{"compound": "amorphous Si0.63Sc0.29Al0.08O1.39N0.28", "method": "r2SCAN", "remark": "a learned potential made the glass", "formation energy [eV per atom]": -2.777}
{"compound": "amorphous (SiO2)0.58(MgO)0.37(TiO2)0.05", "method": "r2SCAN", "remark": "a learned potential made the glass", "formation energy [eV per atom]": -2.920}
{"compound": "amorphous (SiO2)0.735(Ta2O5)0.108(Al2O3)0.096(TiO2)0.06", "method": "r2SCAN", "remark": "a learned potential made the glass", "formation energy [eV per atom]": -2.955}
{"compound": "amorphous Si0.81La0.19O1.48N0.28", "method": "r2SCAN", "remark": "a learned potential made the glass", "formation energy [eV per atom]": -2.725}
{"compound": "amorphous Ge22Se78 (at.%)", "method": "r2SCAN+D3", "remark": "a learned potential made the glass", "formation energy [eV per atom]": -0.104}
{"compound": "amorphous SiO2–Al2O3 (90.1 mol% SiO2, 9.9 mol% Al2O3)", "method": "r2SCAN", "remark": "a learned potential made the glass", "formation energy [eV per atom]": -2.929}
{"compound": "amorphous (SiO2)0.563(La2O3)0.198(SrO)0.24", "method": "r2SCAN", "remark": "a learned potential made the glass", "formation energy [eV per atom]": -3.317}
{"compound": "amorphous Al49Si41Sc10 oxide", "method": "r2SCAN", "remark": "a learned potential made the glass", "formation energy [eV per atom]": -3.060}